First-principles data

Compound & Space group & Case & Method & Remark & Result \\
\hline
monoclinic hafnium oxide & P2$_{1}$/c, #14 & vacant Hf site, total magnetic moment 0 μB for q = -2 and 1 μB for q = -3, metastable configuration at q = -2 & r2SCAN & one charge is never the lowest (negative U); one vibration describes it poorly; such barriers missed their lab check, and real ones can be far lower & electron capture barrier E$_{b}$ (classical, CCD, initial charge state q = -2) 0.01 eV \\
3C-SiC & F-43m & N on C's site next to a vacancy of C, in its lowest form at each charge & HSE06 & not checked against measurements & minimum principal component of the elastic dipole tensor, charge state -1, Fermi level at the valence band maximum (positive for expansion) -26.9 eV; second-largest principal value of the elastic dipole tensor P$_{ij}$ at q = -1 with the Fermi level at the valence band edge (positive sign for expansion) 4.7 eV; maximum eigenvalue of the elastic dipole tensor P$_{ij}$ for q = -1 and E$_{F}$ = E$_{VBM}$ (positive = expansive) 14.4 eV \\
low-density amorphous structure of InGaZnO$_{4}$ at 5.24 grams per cubic centimetre & - & O atom (bonded to 1 In, 1 Ga and 1 Zn at 1.82 to 2.08 Å), non-defective cell, melt-quench realization 7 & HSE06 on r2SCAN geometries & such values missed their lab check; a learned potential made the glass & C_Q(¹⁷O) 4.59 MHz \\
the reaction CH3C(CH2)CH3* → CH3C(CH)CH3* + H* on Ru(0001) & - & - & harmonic transition-state theory on optB88-vdW//rev-vdW-DF2 & the same calculation in rev-vdW-DF2 missed its lab check on barriers & decadic logarithm of the forward rate coefficient in s⁻¹ at 200 °C 11.0; decadic logarithm of the forward rate coefficient in s⁻¹ at 300 °C 11.4; decadic logarithm of the forward rate coefficient in s⁻¹ at 400 °C 11.7; log10 of the reverse rate coefficient in s⁻¹ per surface site at 300 °C, for unit coverages of the reacting species 7.8; reactive sticking coefficient at 300 °C (log10) 0.0 \\
H at an interstitial site in amorphous In-Ga oxide (In:Ga = 1:5 at. ratio) & - & H bound to Ga/In at 1.66/2.29 Å, q = -1, no O closer to H than the one at 2.43 Å & r2SCAN & a learned potential made the glass; this method's wavenumbers just missed their lab check & top harmonic frequency among the H vibrations 1538 1/cm; Bader charge of H -0.49 e \\
formation of NiH(acac) and AlH$_{2}$(acac) from Ni(acac)2 and AlH$_{3}$ by gas-phase ligand exchange & - & acac: acetylacetonate & ωB97M-V//ωB97X-D3(BJ) & - & Eckart tunneling coefficient of the highest-lying transition state at 100 °C 1; Eckart tunneling coefficient of the highest-lying transition state at 200 °C 1; Eckart tunneling coefficient of the highest-lying transition state at 300 °C 1; Eckart tunneling coefficient of the highest-lying transition state at 400 °C 1 \\
Si(111), with one OH on each top Si atom & - & etch step (*Si)3Si(OH) + HF(g) → (*Si)3SiF + H2O(g) (HF replacing OH), in-plane supercell area: 1.15 nm2 & ωB97M-V//r2SCAN+rVV10 & r2SCAN+rVV10 missed its lab check on barriers & activation barrier relative to the adsorbed state 0.78 eV; transition-state energy relative to the separated reactants 0.10 eV; barrier for the reverse step, starting from the adsorbed products 0.70 eV \\
amorphous In-Ga-Zn-O (In:Ga:Zn = 2:3:1) & - & O atom (bonded to 2 In and 1 Ga; 3.77 Å from the defect) at an O vacancy (charge +2; the missing O was bonded to 2 In, 1 Ga and 1 Zn; nearest metals Ga at 1.7 Å, Zn at 2.1 Å, In at 2.4 Å, In at 2.5 Å and In at 3.5 Å) & HSE06 on r2SCAN geometries & such values missed their lab check; a learned potential made the glass; includes a lasting rearrangement of the glass & C_Q(¹⁷O) 5.42 MHz \\
amorphous In-Ga-Zn-O (In:Ga:Zn = 10:1:1) & - & In atom (bonded to 6 O at 2.06 to 2.43 Å), non-defective cell, melt-quench realization 1 & HSE06 on r2SCAN geometries & such values missed their lab check, which had only other elements; a learned potential made the glass & ¹¹⁵In nuclear quadrupole coupling constant (C_Q) -201 MHz \\
dissociative (e,2e) reaction of gas-phase SnCl$_{2}$(OH$_{2}$) leading to neutral SnCl(OH$_{2}$) and the Cl⁺ ion & - & - & ωB97M-V//ωB97X-D3(BJ) & not checked against measurements & reaction threshold energy from thermochemistry at 0 K 17.16 eV \\
H2O adsorbed on AlN(0001), with three F for every four top Al atoms & - & coverage 1.00 per nm², intact & r2SCAN+rVV10 & not checked against measurements; the slab has an unscreened polarization field; a bond of the surface opens & energy of adsorption, negative when adsorption is favorable -2.35 eV \\
isolated F⁰–Ir⁰ atom pair & - & energies in the center-of-mass system, collision at zero impact parameter, lowest state found & scalar-relativistic LDA & not checked against measurements & classical turning point at 1000 eV 0.503 Å; classical turning point at 3000 eV 0.3429 Å \\
HfO$_{2}$ (polar orthorhombic Pca2₁) doped with Sr on 3.12% of the cation sublattice and charge-balanced by vacancies on 1.56% of O sites & - & in-plane lattice fixed to the polar phase's (001) plane at -2% biaxial strain, most stable orientation of this phase, one Hf$_{31}$SrO$_{63}$ special quasirandom structure & r2SCAN+rVV10 & not checked against measurements & relative energy (polar Pca2_1 film = 0) -24.3 meV per formula unit \\
HBr adsorption complex on clean Mo(110) & - & coverage 0.89 per nm², reacted: split into Br (on Mo) and H (on Mo), 1 Br-H bond opened & vdW-DF2 & the same calculation in r2SCAN+rVV10 missed its lab check; other products may be lower & E$_{ads}$ for reactive adsorption from the gas phase (negative if exothermic) -2.61 eV \\
dissociative electron attachment to gas-phase WO$_{2}$I$_{2}$ yielding WOI$_{2}$⁻ + O & - & - & ωB97M-V//ωB97X-D3(BJ) & not checked against measurements & reaction threshold energy from thermochemistry at 0 K 4.57 eV \\
InP (F-43m) with Si on 6.25% of the In sites (1.2×10²¹ cm⁻³) & - & periodic array of neutral dopants, at the undoped r2SCAN+rVV10 lattice, no spin-orbit coupling & HSE06 on r2SCAN geometries & not checked against measurements; the sampled k-points may miss some valleys & Fermi level relative to the conduction band minimum 1.023 eV \\
polar orthorhombic HfO$_{2}$ containing Sn on 3.12% of cation sites and uncompensated V_O on 1.56% of O sites & - & fully relaxed Hf$_{31}$SnO$_{63}$ supercell, one special quasi-random structure & r2SCAN+rVV10 & not checked against measurements & mean static dielectric constant at fixed strain 21.5; orientationally averaged ε$_{∞}$ 4.83; ε$_{aa}$(0) at fixed strain, a being the long axis 19.3; ε$_{b}$ at fixed strain (static) 23.0; ε$_{cc}$(0) at fixed strain, c being the polar axis 22.3 \\
gas-phase dissociative ionization e⁻ + ZrCl3(OEt) → ZrCl2(OEt)⁺ + Cl + 2 e⁻ & - & - & PBE0-D3(BJ)//ωB97X-D3(BJ) & not checked against measurements & reaction threshold energy from thermochemistry at 0 K 11.99 eV \\
hcp rhenium & - & r2SCAN-optimized geometry & r2SCAN+SOC + Boltzmann transport with a constant relaxation time & the same calculation in r2SCAN missed its lab check on Hall coefficients for a constant mean free path; the lattice has imaginary phonons at 295 K in one or more functionals & ordinary Hall coefficient R$_{0}$ at 295 K in a weak field parallel to a (negative for electron-like carriers) 2.84 ×10⁻¹⁰ m³/C; initial slope dρ_H/dB of the ordinary Hall resistivity at 295 K for B ∥ c (negative if electron-like) 2.48 ×10⁻¹⁰ m³/C; ordinary Hall effect (OHE) coefficient averaged over orientations at 295 K (weak field, negative for electrons) 2.72 ×10⁻¹⁰ m³/C \\
tetragonal P42/nmc ZrO$_{2}$ containing 12.5 substitutional Si atoms per 100 cation sites (dopants successively filling adjacent cation sheets normal to the polar phase's [100] direction) & - & fully relaxed Zr$_{28}$Si$_{4}$O$_{64}$ supercell & LDA & not checked against measurements; the tetragonal cell is distorted, and is tetragonal only on average & orientationally averaged ε$_{∞}$ 5.27 \\
*N(CH$_{3}$)$_{2}$ → *CH$_{3}$NCH$_{2}$ + *H on C54-TiSi$_{2}$(111) (Si-terminated) & - & - & rev-vdW-DF2 & - & breaking C-H bond distance at the TS 1.76 Å; imaginary frequency of the transition state (magnitude, rigid slab) 821 1/cm; transition-state net Bader charge of the adsorbate -1.12 e; ZPE(TS) − ZPE(reactant state) -0.17 eV \\
*Al(N(CH$_{3}$)$_{2}$)2 + *ScBr$_{3}$ → *Al(N(CH$_{3}$)$_{2}$)2Br + *ScBr$_{2}$ step over the Al–Sc-terminated Al$_{3}$Sc (111) facet & - & - & harmonic transition-state theory on rev-vdW-DF2 & this method missed its lab check on barriers & log10 of the forward rate constant in site⁻¹ s⁻¹ at 200 °C and unit coverages 3.5; log10 of the forward rate constant in site⁻¹ s⁻¹ at 300 °C and unit coverages 5.0; log10 of the forward rate constant in site⁻¹ s⁻¹ at 400 °C and unit coverages 6.0 \\
gas-phase reaction e + SbS → S⁺ + Sb + 2e & - & - & PBE0-D3(BJ)//ωB97X-D3(BJ) & not checked against measurements & reaction threshold energy from thermochemistry at 0 K 14.05 eV \\
formation of TiBr$_{3}$* and HBr* from TiBr$_{4}$* and H* on the silicon-terminated TiSi(210) surface (indexed with b < c < a) & - & - & harmonic transition-state theory on r2SCAN+rVV10//rev-vdW-DF2 & the same calculation in rev-vdW-DF2 missed its lab check on barriers; the barrier may be too low, as DFT didn't follow the whole path & log10 of the forward rate constant in site⁻¹ s⁻¹ at 200 °C and unit coverages -5.7; log10 of the forward rate constant in site⁻¹ s⁻¹ at 300 °C and unit coverages -2.4; log10 of the forward rate constant in site⁻¹ s⁻¹ at 400 °C and unit coverages -0.1; log10 of the reverse rate coefficient in s⁻¹ per surface site at 300 °C, for unit coverages of the reacting species 5.0 \\
breaking of the Si-N bond of the SiN_x model cluster Si(NH$_{2}$)$_{3}$-NHSiF$_{3}$ by the HF/H$_{3}$O⁺ pair in water & - & associative mechanism, 3 additional explicit waters, preformed etchant complex at 1 mol/L & ωB97M-V/C-PCM//B3LYP-D4 & this method missed its lab check & ΔG(TS4) vs. separated reactants (Si-F formation, 25 °C) -55.3 kJ mol⁻¹; free energy ΔG of the fourth reaction intermediate referenced to infinitely separated reactants (adduct, 25 °C) -174.7 kJ mol⁻¹; ΔG‡ of TS5 measured from the separated reactants (2 H transfers, 25 °C) -80.9 kJ mol⁻¹; Gibbs energy change from the separated reactants to the fifth intermediate (adduct) at 25 °C -96.0 kJ mol⁻¹; G(TS6, Si-N breaking) − G(separated reactants) at 25 °C -98.3 kJ mol⁻¹; product-complex free energy at 25 °C, referenced to the free reactants -192.0 kJ mol⁻¹ \\
reaction (Cp)* → cyclo[CCHCHCHCH]* + H* on Si-terminated tetragonal MoSi2(112) & - & - & harmonic transition-state theory on optB88-vdW//rev-vdW-DF2 & the same calculation in rev-vdW-DF2 missed its lab check on barriers & log10 of the reverse rate coefficient in s⁻¹ per surface site at 300 °C, for unit coverages of the reacting species 0.4 \\
CuAl & C2/m & antisite disorder, long-range order parameter 0.00, where 1 is ordered and 0 random & r2SCAN on PBEsol geometries & the lattice partly rebuilt itself on relaxing; a cell changed shape, which a film might not allow; not fully relaxed & density of states at the Fermi level 0.25 states/(eV atom); E − E$_{perfect}$ per atom 0.133 eV per atom \\
oxygen interstitial near the heterointerface of an amorphous SiO$_{2}$ film on amorphous InGaZnO$_{4}$ & - & z = 1.1 Å into a-InGaZnO$_{4}$ (z = 0 at interface 2), nearest bonded atoms 3 In at q = +2, 1 Ga and 2 Zn at q = -2, ε$_{F}$ = ε$_{VBM}$ of a-InGaZnO$_{4}$, μ set by molecular O$_{2}$ & HISS & one site in one model; not converged with the cell's size; not checked against measurements & defect formation energy E$_{f}$ for q = -2 5.59 eV \\
HBr adsorbed on bare cubic TaN(100), distorted & - & coverage 0.65 per nm², reacted: split into Br (on Ta) and H (on Ta), 1 Br-H bond opened & RPBE & the thin slab distorts; the surface is metastable, as it has a lower form & shortest Br(adsorbate)-Ta(surface) bond length 2.60 Å \\
h-boron nitride & P6$_{3}$/mmc, #194 & Sb-for-B substitution & HSE06 & - & nearest-neighbor Sb-N distance (charge state +2) 1.87 Å; magnitude of the Sb displacement from its lattice site for defect charge +2 1.07 Å; nearest-neighbor Sb-N distance (charge state +1) 1.92 Å; magnitude of the Sb displacement from its lattice site for defect charge +1 0.93 Å; nearest-neighbor Sb-N distance (charge state 0) 1.96 Å; magnitude of the Sb displacement from its lattice site for defect charge 0 0.83 Å \\
gas-phase reaction AsCl2(NMe2) → AsCl2 + NMe2 & - & - & ωB97M(2)//PBE0-D3(BJ) & not checked against measurements & BDE_298 262.4 kJ mol⁻¹ \\
isolated Ni⁰–Hg⁰ atom pair & - & most stable electronic state found within the spin-unrestricted approach & scalar-relativistic r2SCAN & spin-contaminated, so the true ground state's may differ & difference between the numbers of majority- and minority-spin electrons at 1.8 Å 0.00 \\